| crystal | symmetry | theory | B0 [GPa] |
|---|---|---|---|
| In3Nb6C4 | P-6m2 | r2SCAN | 174 |